First-principles data

r2SCAN+U predicts that CrCaSi2O6 (space group C2/c, monoclinic) has a mean Bader basin volume (Ca) of 11.9 Å³, a mean Bader basin volume (Cr) of 9.8 Å³, a mean Bader basin volume (Si) of 2.8 Å³ and a mean Bader basin volume (O) of 14.7 Å³.

HSE06 gives Cs2Np2ZrSe6 (cesium neptunium zirconium selenide) (space group C2/m, monoclinic) a calculated band gap of 1.1 eV.

r2SCAN gives intermetallic La2Ni2Ga (space group P4/mbm, tetragonal) a width of hyperbolic range of 0.00 eV and a mean interband ε2 from 800 to 2500 nm of 43.

r2SCAN+rVV10 gives Rb3Pm2TmTe6 (rubidium promethium thulium telluride) (space group C2/m, monoclinic) a volume of 38 Å³/atom.

r2SCAN gives AmReH9 (americium rhenium hydride) (space group P6_3/mmc, hexagonal) an electron mass (in the ab plane) of 1.0 m_e and an electron mass (along c) of 0.53 m_e.

r2SCAN predicts that Fr2LuAgF6 (francium lutetium silver fluoride) (space group Fm-3m, cubic) has an electron density of states mass of 0.45 m_e, an effective density of conduction states at 300 K of 7.6e+18 per cm³, a distance to the next conduction band of 2.92 eV, a hole mass of 3.5 m_e, a hole density of states mass of 19 m_e and an effective density of valence states at 300 K of 2.1e+21 per cm³.

r2SCAN predicts that Fe2Y2Si2B (space group C2/m, monoclinic) has a largest spin moment within a sphere of 1.15 μB.

r2SCAN+U shifted to the HSE06 gap gives Ca3V2O7 (space group Cm) a refractive index at long wavelengths of 2.28, an electronic permittivity of 5.18, a refractive index at 589 nm of 2.57, a birefringence at long wavelengths of 0.180, a birefringence at 589 nm of 0.554 and an onset of direct absorption at 1 per μm of 2.25 eV.

r2SCAN gives Tm4O7BCl (space group P2_1/c, monoclinic) an elastic constant (C44) of 106 GPa, an elastic constant (C55) of 35.1 GPa, an elastic constant (C66) of 36.5 GPa, an elastic constant (C15) of -9.2 GPa, an elastic constant (C25) of -15.3 GPa and an elastic constant (C35) of -38.4 GPa.

r2SCAN+rVV10 shifted to the HSE06 gap gives RbMnAs (rubidium manganese arsenide) (space group P4/nmm, tetragonal) a refractive index at 589 nm (across c) of 3.41 and a refractive index at 589 nm (along c) of 3.02.

r2SCAN+rVV10 predicts that Ba5BiAs2 (space group I4/mcm) has a states at the Fermi level per eV per atom of its element (Ba 5d) of 0.047, a states at the Fermi level per eV per atom of its element (Bi 6s) of 0.001, a states at the Fermi level per eV per atom of its element (Bi 6p) of 0.011, a states at the Fermi level per eV per atom of its element (As 4s) of 0.003 and a states at the Fermi level per eV per atom of its element (As 4p) of 0.029.

HSE06 gives C20H16O2 (space group P-1) a calculated least direct gap of 2.93 eV and a calculated band gap with spin-orbit coupling of 2.93 eV.

r2SCAN gives intermetallic Mg5In6Sn (space group Immm, orthorhombic) a permittivity at 633 nm (ε1) of -37 and a permittivity at 633 nm (ε2) of 21.

r2SCAN gives TiTaC (titanium tantalum carbide) (space group P3m1, trigonal) a formation energy of -0.7 eV/atom.

r2SCAN+rVV10 predicts that Ba5Te4Se (space group Immm, orthorhombic) has an energy above hull of 12 meV/atom, a cohesive energy of 4.54 eV/atom, a density of 5.08 g/cm³ and a formation energy with spin-orbit coupling of -2.153 eV/atom.

r2SCAN+rVV10 shifted to the HSE06 gap predicts that MoWTeSe3 (space group P3m1, trigonal) has a refractive index at long wavelengths of 3.67, an electronic permittivity of 13.4, a refractive index at 589 nm of 4.23, a birefringence at long wavelengths of 0.766, a birefringence at 589 nm of 1.015 and an onset of direct absorption at 1 per μm of 1.51 eV.